crystal, symmetry, functional, result
Gd3CuGeS7, P63, DFT-r2SCAN, saturation magnetic polarisation Js 0.33 T
ZnMn3Cr8S16, R3m, DFT-r2SCAN, saturation magnetic polarisation Js 0.43 T
FeNi6As, P4/mmm, DFT-r2SCAN, saturation magnetic polarisation Js 0.88 T; spin polarization ratio at the Fermi level -47 %
Ti3CoZn2, P4/mmm, DFT-r2SCAN, saturation magnetic polarisation Js 0.19 T; spin polarization ratio at the Fermi level 72 %
MnNiIr6, P4/mmm, DFT-r2SCAN, saturation magnetic polarisation Js 0.001 T; spin polarization ratio at the Fermi level 38 %
C8H16HgMnN12S8, I-4, r2SCAN+rVV10, saturation magnetic polarisation Js 0.097 T
NiRhPtSn, F-43m, DFT-r2SCAN, saturation magnetic polarisation Js 0.072 T; spin polarization ratio at the Fermi level -65 %
Pu6VO12, P-1, r2SCAN+U, saturation magnetic polarisation Js 1.24 T; spin polarization ratio at the Fermi level 100 %
Sc2MnSi, Amm2, DFT-r2SCAN, saturation magnetic polarisation Js 0.41 T; spin polarization ratio at the Fermi level -43 %
Mg4Mo2O9, C2/c, r2SCAN+U, saturation magnetic polarisation Js 0.15 T
FeNbTe2, Pmna, r2SCAN+rVV10, saturation magnetic polarisation Js 0.26 T; spin polarization ratio at the Fermi level -16 %
VNi12Si3, P4/mmm, DFT-r2SCAN, saturation magnetic polarisation Js 0.006 T; spin polarization ratio at the Fermi level 20 %